interstitial N in the subsurface of Sc-terminated ScSi(010), a, b, c with c < a < b, 1.7 atoms of N per nm², most favourable site in the first 2.15 Å under the surface by rev-vdW-DF2 (remark: this method missed its lab check on pure metals) → N absorption energy E_abs referenced to gas-phase NH₃ − 3/2 H₂ (negative values are exothermic) 0.30 eV
reaction Mo((CH₃)₃CN)(N(CH₃)₂)2* → Mo(N(CH₃)₂)2* + (CH₃)₃CN* on Si-terminated Mo₅Si₃(110) by harmonic transition-state theory on r2SCAN+rVV10//rev-vdW-DF2 (remark: the same calculation in rev-vdW-DF2 missed its lab check on barriers; no saddle was found on the path) → log10 k_f(200 °C) in s⁻¹ 8.8, log10 k_f(300 °C) in s⁻¹ 9.7, log10 k_f(400 °C) in s⁻¹ 10.3, log10 of the reverse rate constant in s⁻¹ at 300 °C, per site at unit coverages 0.1
InGaZnO4 (R3m) with Zr on 4% of the In sites (4.9×10²⁰ cm⁻³), crystal with Ga and Zn in separate layers, periodic array of neutral dopants, at the undoped r2SCAN lattice, no spin-orbit coupling by LAK on r2SCAN geometries (remark: not checked against measurements) → penetration of the Fermi level into the rigid conduction band of the undoped host filled with as many electrons 0.762 eV, Fermi-level DOS of the undoped crystal in the rigid-band approximation (RBA) at the same electron density n 1.2e+21 per eV per cm³
In₂O₃ (amorphous), O atom (bonded to 3 In; 3.05 Å from the defect) at an O vacancy (charge +2; the missing O was bonded to 4 In; nearest metals In at 2.1 Å, In at 2.1 Å, In at 2.6 Å, In at 3.0 Å and In at 3.5 Å) by r2SCAN (remark: not checked against measurements; a learned potential made the glass; without the cell's charged background, about 0.2 eV higher per unit of positive charge; with the core hole its sign may differ) → O 1s BE shift (initial state only) vs. mean O BE of the defect-free film 0.04 eV, initial-state oxygen 1s core-electron binding energy minus that of the same atom without the defect 0.29 eV